Ru(0001) (clean surface), reaction SiMe3(NHSiMe3) → C6H18NSi2* + H* (by C-H scission; SiMe3(NHSiMe3) = hexamethyldisilazane), 1.01 nm² cell
functional: r2SCAN+rVV10
C-H distance at the transition state (a bond that the reaction breaks): 1.45 Å
lower bound on the transition state's imaginary frequency: 882 cm-1
zero-point correction to the transition-state energy (relative to the separated reactants): -0.18 eV

reaction of H2O2 with InCl2(NH2)(H2O) in water to give InCl2(ONH2)(H2O) and H2O, undissociated molecules at 1 mol/L in pure water, no explicit solvent
functional: ωB97M-V/C-PCM//B3LYP-D4
remark: checked against only a few measurements
Gibbs energy of reaction at 25 °C: -71.9 kJ/mol

α-cristobalite SiO2(101) surface with 4.9 single silanol groups per nm², N atom (in CHNO; bonded to H and C, and to Si of the surface) of reacted HNCO (turned into CH2NO2 (with OH from the slab, on Si)), coverage 0.61 per nm²
functional: r2SCAN ΔSCF on r2SCAN+rVV10 geometries
remark: its lab check passed, but had no case like this; other products may be lower
core-level N 1s binding energy (from the vacuum level of the adsorbate-free surface, calibrated to one measured line): 405.31 eV

an O vacancy near the interface of amorphous Al2O3 on amorphous SiO2, 3.7 Å into the amorphous Al2O3 from interface 1, at a site bonded to 3 Al, Fermi level at the VBM of amorphous Al2O3, against O2 molecules
functional: DFT-r2SCAN
remark: one site in one model; includes a wider rearrangement of the stack; not converged with the cell's size; a lower structure may be missing; not checked against measurements
formation energy (charge +2): 1.28 eV